DFT results

When CsSiS$_3$ (P-1) (-0.75% uniaxial deformation along [100]) is calculated with optB88-vdW, the E$_{strained}$ − E$_{unstrained}$ is 0.387 meV/atom and the uniaxial normal stress (compression negative) is -0.571 GPa.
We ran r2SCAN on A15 V3Au (Pm-3n) (+2.4% biaxial strain in the (001) plane, other dimensions held) and found that its E$_{strained}$ − E$_{unstrained}$ is 23.83 meV/atom and its average in-plane normal stress (+ tensile, − compressive) is 10.55 GPa.
We ran PET-OMat-S (machine-learned potential) on FeGe$_2$ (I4/mcm) (-1.6% uniaxial deformation along [001]) and found that its E$_{strained}$ − E$_{unstrained}$ is 2.932 meV/atom and its uniaxial normal stress (compression negative) is -3.969 GPa.
When double perovskite NaLa$_2$TaO$_6$ (under biaxial strain of -1.6% in the (010) plane) is calculated with r2SCAN+SOC, the E$_{strained}$ − E$_{unstrained}$ is 4.059 meV/atom and the average in-plane normal stress (+ tensile, − compressive) is -3.001 GPa.